Simulation summary

Q: What does DD-RSH-CAM give for Cl at an interstitial site in polar orthorhombic zirconium dioxide (remark: this charge state isn't settled)?
A: The nearest-neighbor Cl-O distance (charge state +3) is 1.58 Å and the nearest-neighbor Cl-Zr distance (charge state -3) is 2.42 Å.